{"compound": "potassium gold oxide (K3AuO2)", "space_group": "No. 72", "method": "r2SCAN meta-GGA", "E_f [eV per atom]": -1.12}
{"compound": "Y4Cu3Ir intermetallic", "space_group": "No. 229", "method": "PET-OMAD-S (machine-learned potential)", "E_f [eV per atom]": -0.39}
{"compound": "lead cadmium tin telluride (Pb3CdSn2Te6)", "space_group": "No. 38", "method": "MACE-MPA-0 (machine-learned potential)", "E_f [eV per atom]": -0.36}
{"compound": "Rb3MoO3F3", "space_group": "R3", "method": "optB88-vdW", "E_f [eV per atom]": -2.80}
{"compound": "platinum tin sulfide (PtSnS)", "space_group": "No. 29", "method": "LAK", "remark": "doubtful: it includes the strain energy of another functional's geometry", "E_f [eV per atom]": -0.63}
{"compound": "iridium boride (IrB2)", "space_group": "No. 194", "method": "r2SCAN+SOC", "E_f [eV per atom]": -0.05}
{"compound": "InGaSe2Te", "space_group": "No. 8", "method": "rSCAN", "remark": "doubtful: it includes the strain energy of another functional's geometry", "E_f [eV per atom]": -0.54}
{"compound": "SnTi2S2Se4", "space_group": "No. 5", "method": "rVV10", "E_f [eV per atom]": -0.86}
{"compound": "Ac4N2TeSeI2", "space_group": "No. 8", "method": "mBEEF", "remark": "doubtful: it includes the strain energy of another functional's geometry", "E_f [eV per atom]": -1.80}
{"compound": "HfAgGa2 intermetallic", "space_group": "No. 123", "method": "vdW-DF3-opt1", "E_f [eV per atom]": -0.33}
{"compound": "Hf2Ti2CN3", "space_group": "No. 164", "method": "r2SCAN+rVV10", "E_f [eV per atom]": -1.65}
{"compound": "HfS2", "space_group": "Pca21", "method": "MACE-MPA-0 (machine-learned potential)", "E_f [eV per atom]": -1.40}
{"compound": "BaSb2O6", "space_group": "No. 55", "method": "DFT (PBEsol)", "E_f [eV per atom]": -1.86}
{"compound": "K3LuBi2O8", "space_group": "P-3m1", "method": "DFT (PBEsol)", "E_f [eV per atom]": -1.55}
{"compound": "Sr2Cd4AlInSi2", "space_group": "C2", "method": "r2SCAN meta-GGA", "E_f [eV per atom]": -0.29}
{"compound": "NbRuCu4", "space_group": "F-43m", "method": "MACE-MPA-0 (machine-learned potential)", "E_f [eV per atom]": 0.00}